PBEsol run on HgZnTe2 [I-42d], (110) surface, 13.4 Å film finished: ionization energy = 5.00 eV